Computed values

formula	space group	theory	electron effective mass m* [m_e]
Bi2CuNbO6	P21/c	r2SCAN meta-GGA	0.74